* CoBr2·2H2O [C2/m]: r2SCAN+U+rVV10 Co 3d PDOS per atom integrated over occupied states 7.2, band center ε_3d − E_VBM of occupied Co states -3.03 eV, O 2p PDOS per atom integrated over occupied states 5.1, band center ε_2p − E_VBM of occupied O states -5.37 eV, H 1s PDOS per atom integrated over occupied states 0.4, band center ε_1s − E_VBM of occupied H states -8.02 eV
* TlAgHfSe2S [P21/m]: r2SCAN+rVV10 Tl 6s PDOS per atom integrated over occupied states 1.9, band center ε_6s − E_VBM of occupied Tl states -4.86 eV, Tl 6p PDOS per atom integrated over occupied states 0.9, Ag 4d PDOS per atom integrated over occupied states 9.8, band center ε_4d − E_VBM of occupied Ag states -4.38 eV, Hf 5d PDOS per atom integrated over occupied states 2.7